First-principles data

LaRhSiN(100) (P4/nmm), 7.9 Å film by r2SCAN meta-GGA => work function 3.17 eV
Ti2Pt3Zn2 (R-3m), (0001) surface, 6.6 Å film by r2SCAN+SOC => work function 4.50 eV
Ta4W, (100) film, about 7 Å thick ({210} on the underlying cubic axes) by DFT (PBEsol) => work function 4.09 eV
Co3Ni2(10-11) (R-3m), 6.3 Å film by r2SCAN meta-GGA => work function 4.59 eV
TiCoNiCu(110) (P4mm), 8.4 Å film by mBEEF (remark: doubtful) => work function 4.53 eV
HfVS2Se2 (C2/m), nanosheet, 2 layers by HISS => work function 6.82 eV
LaRhGe(001) (C2/m), 5.2 Å film by DFT (PBEsol) => work function 2.52 eV
W2Mo3Se10, Ta substituting for Mo (site 3 of 3) in a sheet, 16.7% Ta by DFT-LDA => work function 5.73 eV
nickel monoselenide (R-3m), nanosheet, 2 layers by optB86b-vdW => work function 4.84 eV
MnCo4Ni4 (I4/mmm), (100) surface, 7.4 Å film by HSE12 => work function 3.96 eV
ruthenium monoboride, (11-20)-cut slab, about 7 Å thick, with Os for the outermost Ru by rev-vdW-DF2 => work function 5.12 eV
Ba2MgSn6(10-10) (P-3m1), 12.0 Å film by r2SCAN meta-GGA => work function 2.86 eV